Benchmark for 24R-ZnS

Lattice constant a
- calculated, PBE: 3.844 Å
- calculated, PBEsol: 3.788 Å
- lab: 3.82 Å (21R, hexagonal axes)

Lattice constant c
- calculated, PBE: 75.4 Å
- calculated, PBEsol: 74.32 Å
- lab: 65.52 Å (21R)